Compound, Space group, Method, Cell volume per atom [Å3/atom]
BH3Na, "P63mc, no. 186", DFT-r2SCAN, 10